Simulation summary

| crystal | symmetry | theory | remark | result |
|---|---|---|---|---|
| monoclinic Zr3PbO2 | Pc | r²SCAN+rVV10 | - | atomic volume 17.3 Å^3/atom |
| monoclinic Al4Fe2Zn3Te12 | Cm | r²SCAN+rVV10 | the magnetic order is undecided | magnetic moment per atom 0.00 μ_B/atom |